Computed values

Q: What does r2SCAN's bands with HSE06's correction to the gap (with spin-orbit coupling) give for Rb3AuPb4 (space group Pmmn) (temperature: 300, doping: 20)?
A: The theoretical CBM − VBM energy difference with spin-orbit interaction (negative for overlap) is 0.71 eV.